Calculated properties

PbFe2ZrO6 in R3 / DFT (r2SCAN) / net magnetization: 0.00 Bohr magnetons per atom